Al3Sc (Pm-3m, no. 221), L12 structure, under a constant hydrostatic pressure of 8 GPa, in tension along [100], other stresses relaxed, stress and strain counted from the hydrostatic state; GGA-PBEsol (remark: past the first instability in r2SCAN); tensile stress (true) at 47.5% extension 26.3 GPa; tensile stress (true) at 50% extension 26.2 GPa; tensile stress (true) at 52.5% extension 26.1 GPa; tensile stress (true) at 55% extension 25.9 GPa; tensile stress (true) at 57.5% extension 25.6 GPa
wurtzite AlN, complex formed by C at the N position and Hf at the Al position (C_N–Hf_Al), charge -1, spin 1/2, about Cs symmetry, nucleus: C with 3 Al at 1.90 to 1.91 Å and 1 Hf at 2.05 Å, part of the defect, 2.05 Å from the atom with the most spin; DD-PBE0 on HSE06 geometries; atomic spin population (Voronoi partitioning) 0.019 electrons
magnesium-doped cubic BN (space group F-43m), 6.25% B-site substitution, 5.3×10²¹ cm⁻³, periodic array of neutral dopants, at the undoped r2SCAN lattice, no spin-orbit coupling; TASK on r²SCAN geometries (remark: the same calculation in HSE06 missed its lab check); hole optical mass from rigid-band filling of the pure host to the same carrier concentration 0.723 m₀; bare plasma frequency ωp of the pristine host under rigid-band p-type doping to the same carrier density 3.18 eV
monolayer of MoS2 with S replaced by Cl at 1.4 per nm², recoil ejection of MoCl from the surface, kick along the outward normal to the group MoCl as a whole with ligands that it shared with its neighbours, which has 5 Mo-S and 2 Cl-Mo bonds to the surface and whose Mo lies 1.77 Å below the highest atom, 1.40 nm² cell at 0 K; r2SCAN meta-GGA; pre-recoil average Bader net charge of the sulfur atoms bonded to it -0.56 e
amorphous indium gallium oxide with an atomic In:Ga ratio of 1:2, O atom (neighbours Ga at 1.82 Å (which has 4 O), Ga at 1.94 Å (5 O), Ga at 1.96 Å (5 O); 2.17 Å from the defect) at an O vacancy (charge +2; the missing O was bonded to 2 In and 1 Ga; nearest metals Ga at 2.1 Å, In at 2.2 Å, In at 2.4 Å, Ga at 2.9 Å and Ga at 3.4 Å); LAK on r²SCAN geometries (remark: such values missed their lab check; a learned potential made the glass); oxygen-17 quadrupolar coupling C_Q 4.64 MHz; quadrupolar asymmetry 0.76
α-cristobalite SiO2(101) slab bearing 4.9 single silanols (≡Si-OH) per square nanometer of surface, band of the antisymmetric C-H stretch of CH3 bonded to N (the higher in wavenumber of 2 such; 6 modes per cell) at the reacting site after the step Hf-O-H* + Zr(NMe2)4 → Hf-O-Zr(NMe2)3* + HNMe2 (earlier: HfCl4 binds at O-H and loses Cl as HCl, then H2O replaces the grafted group's Cl with OH, releasing HCl (three times)), 1.6 nm² cell; r²SCAN+rVV10 (remark: such values missed their lab check in r2SCAN+rVV10; the product may have lower forms); mean harmonic wavenumber weighted by IR intensity 3059 cm-1; anharmonic wavenumber estimated from a Morse potential 2925 cm-1; harmonic wavenumber after deuteration (H → D) 2263 cm-1
amorphous indium gallium oxide with an atomic In:Ga ratio of 2:1, Ga atom (neighbours O at 1.83, 1.85 and 1.90 Å; H at 1.57 Å; nearest metal Ga at 3.04 Å; 1.57 Å from the defect) at an O vacancy holding one H (charge -1; as H on metal; the missing O was bonded to 2 In and 2 Ga; nearest metals In at 1.9 Å, Ga at 1.9 Å, Ga at 2.1 Å, In at 2.6 Å and Ga at 3.5 Å); r2SCAN meta-GGA (remark: not checked against measurements; a learned potential made the glass; metals trap two of the electrons, and in HSE06 such forms are almost never as stable as charge +1; without the cell's charged background, about 0.2 eV higher per unit of positive charge; with the core hole its sign may differ); ΔEB(Ga 1s, initial state) with respect to the pristine-film Ga average 0.27 eV; initial-state gallium 1s core-electron binding energy minus that of the same atom without the defect -0.23 eV
SiO2/GaN(1-100), Ga atom (bonded to 3 N at 2.00 to 2.01 Å; 0.0 Å from the defect's centre; 0.7 Å into the GaN from the interface) at a Ga dangling bond (backed by three N) (charge 0; spin moment 1 μB; 0.7 Å into the GaN from the interface) in a stack; PBEsol ΔSCF on HSE06 geometries (remark: atoms' shifts narrowly missed their lab check; one small model of the interface); ΔE_init(Ga 2p) relative to the mean binding energy inside defect-free GaN -0.14 eV; Ga 2p final-state shift vs. the average peak position in the interior of the pristine GaN -0.06 eV
ordered Hf0.5Zr0.5O2 (Pc, no. 7), N at an interstitial site (N_i), net spin 1 μB at charge 0 and 0 μB at charge -1; HSE06 hybrid DFT (remark: other motions may carry the capture; one vibration describes it poorly; such barriers missed their lab check, and real ones can be far lower); Marcus-theory energy barrier to electron capture, initial charge 0 0.22 eV
AlSb (F-43m, no. 216), Ge on Al's site at the Al core of the 30° Shockley partial, Burgers vector 1/6⟨112⟩, line along ⟨110⟩, glide plane (111), core structure: glide set, with its core atoms paired along the line, one defect per 17.5 Å of line; dielectric-dependent r²SCAN hybrid on r²SCAN geometries (remark: the same calculation in r2SCAN missed its lab check in Si; includes the potential of a charged line, which depends on the cell); defect–dislocation binding energy for q = +1, positive for attraction 0.95 eV
galena (PbS), W at the Pb position (W_Pb); DD-RSH-CAM (remark: a charge may not be stable; a further charge may be stable; this method missed its lab check); highest stable charge q 4 e
W at the Σ13 (431) symmetric tilt grain boundary about [-111] in fcc Cu, one solute atom per 0.98 nm²; r2SCAN meta-GGA (remark: this method missed its lab check); lowest segregation energy, referenced to a substitutional site in bulk Cu (negative values favour segregation) -0.47 eV
amorphous 1:1:4 indium-gallium-zinc oxide, Ga atom (bonded to 4 O at 1.83 to 1.90 Å), defect-free, quenched sample 6; r2SCAN meta-GGA (remark: such values missed their lab check; a learned potential made the glass); ⁷¹Ga C_Q 11.2 MHz; quadrupolar asymmetry 0.52
Rh(100) with adsorbed Rh(CH2CHCH2)2; rev-vdW-DF2 (remark: this method missed its lab check); ΔEf (vs. Rh(s), CH4(g), H2(g)) 3.99 eV
amorphous indium zinc oxide with an atomic In:Zn ratio of 1:1, O atom (bonded to 3 In and 1 Zn; to 2 In and 2 Zn without the defect; 2.68 Å from the defect) at an O vacancy with one H 2.2 Å away (charge -1; as H on metal; the missing O was bonded to 2 In and 1 Zn; the metals nearest to the vacant site are In at 1.6 Å, In at 1.8 Å, Zn at 2.3 Å, In at 3.2 Å and In at 3.3 Å); r2SCAN meta-GGA (remark: not checked against measurements; a learned potential made the glass; the structure isn't a minimum in HSE06; it may ionize in a larger cell; metals trap two of the electrons, and in HSE06 such forms are almost never as stable as charge +1; without the cell's charged background, about 0.2 eV higher per unit of positive charge; with the core hole its sign may differ); ΔEB(O 1s, initial state) with respect to the pristine-film O average 0.16 eV; initial-state oxygen 1s core-electron binding energy minus that of the same atom without the defect 0.01 eV
Mo(NH3)I2 adsorbed on Mo/N-terminated β-Mo2N(001); r²SCAN+rVV10//rev-vdW-DF2 (remark: the same calculation in rev-vdW-DF2 missed its lab check; some starts fell apart, so it may be short-lived); formation energy relative to Mo(s), HI(g), NH3(g) and H2(g) -4.73 eV
gas-phase oxidative addition of SiH4 to Rh(CH2CHCH2)(CO)2 to form RhH(CH2CHCH2)(SiH3)(CO)2; ωB97X-D3(BJ); entropy change of the reaction at 298 K and 1 bar -141.7 J/(mol K); ΔZPVE from reactants to products 9.1 kJ mol⁻¹
polar orthorhombic HfO2 (Pca21, no. 29), W at the Hf position (W_Hf), charge -1, spin 3/2, about C1 symmetry, nucleus: O with 2 Hf at 2.01 to 2.11 Å and 1 W at 2.07 Å, 2.07 Å from the atom with the most spin; HSE06 hybrid DFT (remark: the electron may be partly the host's own); principal component of A(¹⁷O) with the smallest absolute value 2.63 MHz; ¹⁷O HFC principal value Aii (second largest in magnitude) -3.40 MHz; largest-magnitude principal value of the ¹⁷O hyperfine tensor -4.76 MHz; A_iso^core(¹⁷O) 1.55 MHz
WS2 multilayer of 5 layers stacked AbA/CaC/BcB/CaC/AbA from the bottom up, sites lettered from the bottom, anions in capitals; optB86b-vdW (remark: not checked against measurements; this method probably binds layers somewhat too strongly); binding energy per interface between layers 25.10 meV Å⁻²
amorphous 1:3:6 indium-gallium-zinc oxide, O atom (bonded to 1 In, 1 Ga and 1 Zn; 3.24 Å from the defect) at interstitial H (charge -1; as H on metal; nearest metals Zn at 1.6 Å, Zn at 1.8 Å, Zn at 2.6 Å, Ga at 2.9 Å and Ga at 3.4 Å); r2SCAN meta-GGA (remark: such values missed their lab check; a learned potential made the glass; usually not the lowest form at this charge; includes a lasting rearrangement of the glass); oxygen-17 quadrupolar coupling C_Q 4.11 MHz; quadrupolar asymmetry 0.58
RuSi (Pm-3m), W on Ru's site, rich limits set by the pure elements or spontaneous vacancies, ignoring other compounds; RPBE on r²SCAN geometries (remark: not checked against measurements; may not be converged with the cell's size); W impurity formation energy in the Ru-rich limit, referenced to bulk W 0.68 eV; W impurity formation energy in the Si-rich limit, referenced to bulk W 0.21 eV
bare Ir(111), band of the rock of CH3 bonded to C (mixed with the twist of CH2 bonded to C and Ir; the highest in wavenumber of 3 such; 2 modes per cell) at the reacting site after the step ZnEt* → Zn* + Et* (earlier: ZnEt2 dissociates at its bond to Et), 1.0 nm² cell; GGA-PBEsol (remark: such values missed their lab check in r2SCAN+rVV10; the product may have lower forms); mean harmonic wavenumber weighted by IR intensity 1161 cm-1
amorphous 3:1:1 indium-gallium-zinc oxide, O atom (bonded to 2 In and 2 Zn; 2.96 Å from the defect) at an O vacancy (charge 0; the missing O was bonded to 3 In and 1 Zn; nearest metals In at 2.0 Å, In at 2.1 Å, Zn at 2.5 Å, In at 2.7 Å and Zn at 2.9 Å); r2SCAN meta-GGA (remark: such values missed their lab check; a learned potential made the glass; it may ionize in a larger cell); oxygen-17 quadrupolar coupling C_Q 3.08 MHz; quadrupolar asymmetry 0.87
reaction SiH2Cl2* → SiHCl2* + H* on Si-terminated tetragonal WSi2(112) precovered with 4.8 CH3 per nm², 1.24 nm² cell; harmonic transition-state theory on RPBE//rev-vdW-DF2 (remark: the surface itself rearranges; the layer rearranges into a higher form than its reference, and a lower one may exist; the saddle is mainly another motion than the bond's breaking); log10 of the site-normalized backward rate constant in s⁻¹ at unit coverages, 300 °C 3.8
amorphous InGaZnO4 with 6.9 OH per nm², band of the O-H stretch of hydrogen-bonded OH bonded to Ga and In (one mode per cell) at the reacting site before the step O-H* + O-AlMe2* → (O)2AlMe* + CH4 (earlier: AlMe3 monomer binds at O-H and loses Me as CH4), 1.2 nm² cell; rev-vdW-DF2 (remark: such values missed their lab check in r2SCAN+rVV10; one small patch, and a learned potential made the glass); harmonic frequency ω 3286 cm-1
interstitial O atom in the vicinity of the a-Al2O3/a-InGaZnO4 interface, 5.0 Å into the amorphous Al2O3 from interface 2, bonded to 1 O at charge +2, bonded to 3 Al at charge -2; HSE06 hybrid DFT (remark: one site in one model; the glass itself may hold the carrier; not converged with the cell's size; its depth differs with its charge; this method missed its lab check); E(+2/0) − EV, with EV of amorphous InGaZnO4 0.92 eV; depth of the (+2/0) defect level below the conduction band edge of amorphous InGaZnO4 1.71 eV; E(+2/0) − EV, with EV of amorphous Al2O3 0.61 eV; depth of the (+2/0) defect level below the conduction band edge of amorphous Al2O3 4.83 eV
substitutional C on the Si site with added H near the SiO2/4H-SiC{0001} interface, 1.4 Å into the 4H-SiC from interface 2, the C face, (000-1), of 4H-SiC against SiO2; HSE06 hybrid DFT (remark: one site in one model; this method missed its lab check); isotropic C-13 hyperfine coupling of the atom with the most spin at charge state 0 101.8 MHz
H2 adsorbed on the Cl-precovered (7.7 nm⁻²), Al/Co-terminated CoAl(110) surface, 0.91 nm² cell; rev-vdW-DF2 (remark: this method missed its lab check on clean surfaces; it may split as it lands); energy of adsorption (negative = exothermic) -0.07 eV
organosilicate glass (SiCOH) with CH2 as a quarter of its bridges (modelled as Si32C16O48H32), reaction Si-C + CH3OH → Si-OCH3 + H-C of one molecule with one Si-C bond, at one 1.85 Å bond picked as typical, with the attacked Si bonded to 2 O and 2 C, and the leaving C to 2 H and 2 Si at angles of 109°, 109° and 110° to the bond; r²SCAN+rVV10 (remark: not checked against measurements; the glass is a bond-switching model); pre-reactive complex energy relative to the separated reactants (free molecule and empty glass) -0.20 eV
wurtzite GaN (P63mc), Cd on Ga's site next to In on Ga's site, charge +1, spin 1, about C1 symmetry, nucleus: N with 3 Ga at 1.94 to 1.96 Å and 1 Cd at 2.19 Å, with the most spin; DD-PBE0 on HSE06 geometries; ¹⁴N isotropic hyperfine coupling constant 6.47 MHz; ¹⁴N anisotropic hyperfine constant b (A∥ = a + 2b) 8.82 MHz; ¹⁴N NQCC 2.17 MHz; atomic spin population (Voronoi partitioning) 0.390 electrons
clean W(110), B atom (in B2H5; bonded to 4 H and B) of the adsorbed product of the step B2H6 → H* + B2H5* (B2H6 dissociates at its B-H bond), coverage 0.88 per nm²; PBEsol ΔSCF on r²SCAN+rVV10 geometries (remark: its lab check passed, but had no case like this; the product may have lower forms); B 1s BE (vs. EF, one-point calibration to experiment) 188.58 eV
the aqueous cleavage of the Si-Si bond of Si(OH)F-Si on an edge of a ten-atom cage cut from silicon and capped with H, as on a (100) face (a cluster model of silicon) by HF with H3O⁺, 3 further explicit waters, etchant at 1 mol/L, its parts already together, associative path; PBE0-D3(BJ)/SMD//B3LYP-D4 (remark: this method missed its lab check); Gibbs energy of activation at 25 °C taken as the largest increase from the reactants or any preceding minimum 91.3 kJ mol⁻¹; common logarithm of the transition-state theory (TST) rate per bond per second with 1 molar pre-associated etchant at 25 °C -3.2